Simulation summary

- tetragonal WGeSi (P4/mmm, No. 123): PET-OMat-S (machine-learned potential) elastic modulus C44 143.7 GPa, VRH Poisson's ratio 0.199, longitudinal wave velocity of the polycrystalline aggregate 5.921 km s⁻¹, polycrystalline shear wave velocity 3.628 km s⁻¹, Debye temperature from elastic constants 488.8 K
- tetragonal Cs4TlF5 (I4, No. 79): PET-MAD-S 1.6 (machine-learned potential) elastic modulus C44 6.52 GPa, VRH Poisson's ratio 0.313, longitudinal wave velocity of the polycrystalline aggregate 2.619 km s⁻¹, polycrystalline shear wave velocity 1.367 km s⁻¹, Debye temperature from elastic constants 153.7 K
- Ca4N2HI (R-3m): PET-OMat-S (machine-learned potential) elastic modulus C44 21.56 GPa, VRH Poisson's ratio 0.237, longitudinal wave velocity of the polycrystalline aggregate 5.250 km s⁻¹, polycrystalline shear wave velocity 3.081 km s⁻¹, Debye temperature from elastic constants 377.0 K
- Fe2CoGe (P4/mmm): HSE06 (remark: doubtful) elastic modulus C44 94.68 GPa, VRH Poisson's ratio 0.264, longitudinal wave velocity of the polycrystalline aggregate 5.645 km s⁻¹, polycrystalline shear wave velocity 3.195 km s⁻¹, Debye temperature from elastic constants 451.8 K
- tetragonal SrNi2In2 (I4/mmm, No. 139): PET-OMat-S (machine-learned potential) elastic modulus C44 30.06 GPa, VRH Poisson's ratio 0.328, longitudinal wave velocity of the polycrystalline aggregate 3.861 km s⁻¹, polycrystalline shear wave velocity 1.954 km s⁻¹, Debye temperature from elastic constants 235.5 K
- trigonal Pd3Si2 (P-3m1, No. 164): PET-OMAD-S (machine-learned potential) elastic modulus C44 17.54 GPa, VRH Poisson's ratio 0.422, longitudinal wave velocity of the polycrystalline aggregate 4.741 km s⁻¹, polycrystalline shear wave velocity 1.742 km s⁻¹, Debye temperature from elastic constants 240.1 K
- rhombohedral MgSnSe2 (R-3m, No. 166): PET-OMAD-S (machine-learned potential) elastic modulus C44 38.71 GPa, VRH Poisson's ratio 0.291, longitudinal wave velocity of the polycrystalline aggregate 4.193 km s⁻¹, polycrystalline shear wave velocity 2.278 km s⁻¹, Debye temperature from elastic constants 264.2 K
- tetragonal TiGa2Al (I4/mmm, No. 139): PET-OMat-S (machine-learned potential) elastic modulus C44 69.45 GPa, VRH Poisson's ratio 0.206, longitudinal wave velocity of the polycrystalline aggregate 5.727 km s⁻¹, polycrystalline shear wave velocity 3.484 km s⁻¹, Debye temperature from elastic constants 457.3 K
- rhombohedral BaAuZn2 (R-3m, No. 166): MACE-MPA-0 (machine-learned potential) elastic modulus C44 12.59 GPa, VRH Poisson's ratio 0.320, longitudinal wave velocity of the polycrystalline aggregate 2.863 km s⁻¹, polycrystalline shear wave velocity 1.473 km s⁻¹, Debye temperature from elastic constants 165.9 K
- tetragonal CuSbAs2 (I-42d, No. 122): MACE-MPA-0 (machine-learned potential) elastic modulus C44 22.16 GPa, VRH Poisson's ratio 0.375, longitudinal wave velocity of the polycrystalline aggregate 3.901 km s⁻¹, polycrystalline shear wave velocity 1.746 km s⁻¹, Debye temperature from elastic constants 201.1 K
- tetragonal Hf5Ru3 (P4/mmm, No. 123): MACE-MPA-0 (machine-learned potential) elastic modulus C44 57.41 GPa, VRH Poisson's ratio 0.318, longitudinal wave velocity of the polycrystalline aggregate 4.405 km s⁻¹, polycrystalline shear wave velocity 2.276 km s⁻¹, Debye temperature from elastic constants 288.4 K
- rhombohedral Ba3Mg3AsN2H3 (R3, No. 146): MACE-MPA-0 (machine-learned potential) elastic modulus C44 31.08 GPa, VRH Poisson's ratio 0.279, longitudinal wave velocity of the polycrystalline aggregate 4.151 km s⁻¹, polycrystalline shear wave velocity 2.298 km s⁻¹, Debye temperature from elastic constants 284.3 K
- cubic La2ZnGe (Fm-3m, No. 225): HSE06 elastic modulus C44 38.21 GPa, VRH Poisson's ratio 0.282, longitudinal wave velocity of the polycrystalline aggregate 3.847 km s⁻¹, polycrystalline shear wave velocity 2.121 km s⁻¹, Debye temperature from elastic constants 236.5 K
- tetragonal BaSc2Ag3 (P4/mmm, No. 123): PET-OMat-S (machine-learned potential) elastic modulus C44 20.88 GPa, VRH Poisson's ratio 0.331, longitudinal wave velocity of the polycrystalline aggregate 3.538 km s⁻¹, polycrystalline shear wave velocity 1.778 km s⁻¹, Debye temperature from elastic constants 205.3 K
- Mo4Cr (I4/m): SevenNet-l3i5 (machine-learned potential) elastic modulus C44 34.72 GPa, VRH Poisson's ratio 0.421, longitudinal wave velocity of the polycrystalline aggregate 5.482 km s⁻¹, polycrystalline shear wave velocity 2.023 km s⁻¹, Debye temperature from elastic constants 276.6 K
- Cs2CoS2F (P-3m1): PET-OMAD-S (machine-learned potential) elastic modulus C44 29.10 GPa, VRH Poisson's ratio 0.277, longitudinal wave velocity of the polycrystalline aggregate 4.213 km s⁻¹, polycrystalline shear wave velocity 2.338 km s⁻¹, Debye temperature from elastic constants 281.1 K
- tetragonal ScGe2NbO8 (I-4m2, No. 119): PET-OMat-S (machine-learned potential) elastic modulus C44 77.56 GPa, VRH Poisson's ratio 0.318, longitudinal wave velocity of the polycrystalline aggregate 7.733 km s⁻¹, polycrystalline shear wave velocity 3.998 km s⁻¹, Debye temperature from elastic constants 588.4 K
- rhombohedral NaAg2InCl6 (R3, No. 146): MACE-MPA-0 (machine-learned potential) elastic modulus C44 4.78 GPa, VRH Poisson's ratio 0.391, longitudinal wave velocity of the polycrystalline aggregate 3.049 km s⁻¹, polycrystalline shear wave velocity 1.288 km s⁻¹, Debye temperature from elastic constants 146.8 K
- tetragonal Be2SnSiAs4 (I-4, No. 82): PET-OMat-S (machine-learned potential) elastic modulus C44 56.81 GPa, VRH Poisson's ratio 0.218, longitudinal wave velocity of the polycrystalline aggregate 5.294 km s⁻¹, polycrystalline shear wave velocity 3.178 km s⁻¹, Debye temperature from elastic constants 379.2 K
- tetragonal EuB2 (I4/mmm, No. 139): HSE06 (remark: not the ground state) elastic modulus C44 -63.90 GPa, largest local magnetic moment (spin contribution) 6.285 μ_B
- rhombohedral ordered SnSe0.2Te0.8 (R-3m, No. 166): SevenNet-0 (machine-learned potential) elastic modulus C44 37.37 GPa, VRH Poisson's ratio 0.276, longitudinal wave velocity of the polycrystalline aggregate 3.404 km s⁻¹, polycrystalline shear wave velocity 1.895 km s⁻¹, Debye temperature from elastic constants 198.1 K
- In3GaSb4 (R-3m): PET-OMat-S (machine-learned potential) elastic modulus C44 26.95 GPa, VRH Poisson's ratio 0.406, longitudinal wave velocity of the polycrystalline aggregate 2.991 km s⁻¹, polycrystalline shear wave velocity 1.191 km s⁻¹, Debye temperature from elastic constants 132.7 K
- cubic Cs2RbPF6 (Fm-3m, No. 225): HSE12s+SOC elastic modulus C44 8.17 GPa, VRH Poisson's ratio 0.336, longitudinal wave velocity of the polycrystalline aggregate 3.486 km s⁻¹, polycrystalline shear wave velocity 1.732 km s⁻¹, Debye temperature from elastic constants 212.3 K
- tetragonal ordered Ga0.2Al0.8P (I-4m2, No. 119): MACE-MPA-0 (machine-learned potential) elastic modulus C44 60.43 GPa, VRH Poisson's ratio 0.296, empirically estimated Vickers hardness 6.596 GPa, longitudinal wave velocity of the polycrystalline aggregate 7.524 km s⁻¹, polycrystalline shear wave velocity 4.050 km s⁻¹, Debye temperature from elastic constants 490.0 K